Q: What does DFT (LDA) give for FeGa₂Te₄ (iron gallium telluride) [P4̄2m, no. 111] (remark: not the ground state)?
A: The magnetic moment is 0.56 μB/atom.

Q: What does PBEsol+SOC give for the Cr-Pb compound Cr₅Pb [Cmmm, no. 65] (remark: doubtful)?
A: The magnetic moment is 0.35 μB/atom.

Task: estimate the DFT (PBEsol) result for ScFeO₃ (scandium iron oxide) [Amm2, no. 38] (same cell size and shape as TiFeO₃).
Answer: magnetic moment 0.81 μB/atom

In the lab, unstrained FeGe (B20, P213) shows a saturation moment per atom of 0.5 μB (bulk, field-saturated helimagnet).
Task: estimate the PBEsol+SOC result for kagome FeGe (-1.2% strain applied along the [11̄00] axis).
Answer: magnetic moment 0.69 μB/atom

Task: estimate the DFT (PBEsol) result for Heusler InCo₂Fe [Fm3̄m, no. 225].
Answer: magnetic moment 1.27 μB/atom

Task: estimate the hybrid DFT (HSE06) result for V₃GeS₈ [Immm, no. 71].
Answer: magnetic moment 0.25 μB/atom

Q: What does DFT (PBEsol) give for CrTaAs₂ (chromium tantalum arsenide) [P3̄m1, no. 164]?
A: The magnetic moment is 0.00 μB/atom.

Task: estimate the PBEsol+U+SOC result for EuGe₂ (europium germanide) [I4/mmm, no. 139].
Answer: magnetic moment 2.35 μB/atom

Q: What does DFT (PBEsol) give for the Co-Mn compound CoMn [Pm3̄m, no. 221]?
A: The magnetic moment is 1.99 μB/atom.

Task: estimate the DFT (r2SCAN) result for LiLu₂RuO₆ (lithium lutetium ruthenium oxide) [P2₁/c, no. 14] ([010] axis strained by -2.4%, remaining dimensions unchanged).
Answer: magnetic moment 0.30 μB/atom

Task: estimate the PBEsol+SOC result for VHf₂S₃Se₃ [P3m1, no. 156].
Answer: magnetic moment 0.12 μB/atom

In experiments on Co2LaP2 (I4/mmm), the saturation moment per atom is 0.156 μB (tetragonal, magnetic measurement).
Task: estimate the hybrid DFT (HSE06) result for ThCr2Si2-type Co₂LaP₂ [I4/mmm, no. 139].
Answer: magnetic moment 0.36 μB/atom